Simulation summary

YAgPuS4 in Imma / r2SCAN+rVV10 / magnitude of the Pu spin magnetic moment with spin-orbit coupling: 3.80 μB
Mg4Pt15Zn in P4/mmm, no. 123 / r²SCAN / lightness (L*): 85 / CIELAB a* (+ red, − green): -4 / CIELAB b*: 0.00 / C*_ab: 4
PtTe5 in P2/m, no. 10 / r2SCAN+rVV10 / bandgap calculated with spin–orbit coupling (SOC): 0.00 eV
BiBr8RbZn2 in R-3, no. 148 / r2SCAN+rVV10 / NN Zn–Br separation: 2.32 angstrom / NN Bi–Br separation: 2.87 angstrom / NN Rb–Br separation: 3.81 angstrom